Calculated properties

formula, system, method, remark, result
amorphous HfO2 film surface with an areal OH density of 6.7/nm², "reaction O-H* + Hf(NMe2)4 → O-Hf(NMe2)3* + HNMe2 (Hf(NMe2)4 = tetrakis(dimethylamido)hafnium) at a full inhibitor layer of 1,2-ethanedithiol (bound by ethanedithiol + OH* → C2H5S2* + H2O; 3.3 per nm²), less one molecule per cell,, 1.19 nm² cell, gas at 10 Pa", transition-state theory on rev-vdW-DF2//r2SCAN+rVV10, "not checked against measurements; from a constrained structure, not a true saddle; one patch of a glass that a learned potential made; with estimated vibrations", "log10 of net reaction events per site per second at 150 °C, disregarding competing reactions 4.0; log10 of net reaction events per site per second at 250 °C, disregarding competing reactions 2.4; log10 of net reaction events per site per second at 350 °C, disregarding competing reactions 0.8"
α-cristobalite SiO2(101) surface with a single-silanol density of 4.9 nm⁻², "reaction O-H* + Hf(MeCp)2Me(OMe) → O-Hf(MeCp)2(OMe)* + CH4 (Hf(MeCp)2Me(OMe) = methoxo(methyl)bis(methylcyclopentadienyl)hafnium), 1.63 nm² cell", ωB97M-V//r2SCAN+rVV10, r2SCAN+rVV10 missed its lab check on barriers, "activation barrier from the adsorbed state 0.96 eV; transition-state level, with the zero of energy at the separated reactants -0.22 eV"
"TiN(111) surface with a full O monolayer at bulk-continuation N sites, one in three O present as O-H", "reaction O-H* + Hf(NMe2)4 → O-Hf(NMe2)3* + HNMe2 (Hf(NMe2)4 = tetrakis(dimethylamido)hafnium) at a full inhibitor layer of 3-hexyne (bound by hexyne + H* → C6H11*; 3.1 per nm²), less one molecule per cell,, 1.62 nm² cell, gas at 10 Pa", transition-state theory on rev-vdW-DF2//r2SCAN+rVV10, "not checked against measurements; from a constrained structure, not a true saddle; other bonds change too; with estimated vibrations", "log10 of net reaction events per site per second at 150 °C, disregarding competing reactions -20.4; log10 of net reaction events per site per second at 250 °C, disregarding competing reactions -17.5; log10 of net reaction events per site per second at 350 °C, disregarding competing reactions -15.5"
clean W(110), "reaction CH3S* + H2O → MeSH + OH* at a full inhibitor layer of methanethiol (bound by MeSH → CH3S* + ½ H2; 8.1 per nm²), 1.48 nm² cell", r2SCAN+rVV10, other bonds change too, net Bader charge of the reacting S atom at the TS -0.48 e; net Bader charge of the reacting O atom at the TS -1.21 e; net Bader charge of the reacting H atom at the TS 0.36 e
clean Cu(111), "trihydrido(trimethylamine)aluminium adsorbed on a full inhibitor layer of aniline (bound by aniline → C6H6N* + ½ H2; 5.4 per nm²), 1.48 nm² cell", transition-state theory on optB88-vdW//r2SCAN+rVV10, not checked against measurements; with estimated vibrations, "150 °C rate constant for desorption as the intact molecule, as log10(k/s⁻¹) 12.5"
"Ru(0001)-(2×2)-O (0.25 ML, hcp sites)", "reaction C3H9Si* → CH3* + C2H6Si* at a full inhibitor layer of (dimethylamino)trimethylsilane (bound by SiMe3(NMe2) → SiC3H9* + C2H6N*; 1.1 per nm²), 1.76 nm² cell", optB88-vdW//r2SCAN+rVV10, r2SCAN+rVV10 missed its lab check on layers' densities and losses, activation energy barrier 1.17 eV